Computed values

Pt4Se5Te3 (space group P3m1) (+3% uniaxial strain along [1-100]) was studied in PBE+D3(BJ), where its density of states within about 0.4 eV of the Fermi energy equals 0.329 states/eV per atom, its strain energy E_s equals 7.309 meV atom⁻¹ and its uniaxial stress σ (positive in tension) equals 3.776 GPa. Within PET-OMat-S+D3(BJ) (machine-learned potential), LiAlI4 (space group Pban) is found to have a ΔE relative to the P-4m2 configuration of -253.9 meV atom⁻¹. A 2D sheet of VSe2 (uniaxial strain of +1% parallel to the shortest primitive vector, no Poisson relaxation) was studied in optB88-vdW (remark: not the ground state), where its E_vac − E_F equals 5.23 eV. fluorite MgF2 (under uniaxial strain of -1% in the [110] direction) was studied in GW (G₀W₀@PBE), where its calculated energy band gap equals 10.07 eV. In experiments on unstrained MgF2 (P42/mnm), the optical gap is 11.8 eV (single crystal). Within PBE, Na2TaNbO6 (space group R3) (+0.5% uniaxial strain along [0001]) is found to have an average transverse strain of -0.117 %. Within GW (G₀W₀@LDA), B1 CaS (external pressure of 2 GPa) is found to have a calculated energy band gap of 4.13 eV. When CaS (Fm-3m) at ambient pressure is measured, the band gap is 4.41 eV. Within HSEsol, HfSiO4 (space group Cmmm) is found to have a calculated energy band gap of 3.39 eV. Experiment gives HfSiO4 (amorphous) a band gap of 6.0 eV. Ga2InSc2N5 (space group R-3m) (under biaxial strain of +2.25% in the (0001) plane) was studied in LDA, where its strain energy E_s equals 15.43 meV atom⁻¹ and its avg. in-plane stress (+ = tension) equals 10.52 GPa.